Computed values

* Cl diffusion along the Cu Σ5(001) twist GB (fcc): RPBE (remark: the same calculation in r2SCAN missed its lab check; may depend on the cell's width) activation energy difference relative to bulk diffusion, along the easiest direction -0.44 eV, difference between grain-boundary and bulk activation energies plus segregation energy (lowest-barrier direction) -1.26 eV
* Ru diffusion along the Cu(111)/Ti-terminated TiN(111) coincidence interface, 4:3 supercell match, relative rotation 30°, with the strain (-2.4% and -2.4%) applied to TiN: RPBE (remark: the same calculation in r2SCAN missed its lab check; an idealized interface; may depend on the cell's width) activation energy difference relative to bulk diffusion, along the easiest direction -0.61 eV, difference between grain-boundary and bulk activation energies plus segregation energy (lowest-barrier direction) -1.52 eV
* Zr grain-boundary diffusion in fcc Al along the Σ5 (210)[001] symmetric tilt boundary: PBEsol (remark: the same calculation in r2SCAN missed its lab check; may depend on the cell's width) activation energy difference relative to bulk diffusion, along the easiest direction -0.66 eV, difference between grain-boundary and bulk activation energies plus segregation energy (lowest-barrier direction) -0.98 eV
* Si self-diffusion along the Σ7 (321)[-111] symmetric tilt grain boundary in diamond-cubic Si, charge state 0: PBEsol (remark: not checked against measurements; not relaxed in its magnetic state) activation energy difference relative to bulk diffusion, along the easiest direction -1.24 eV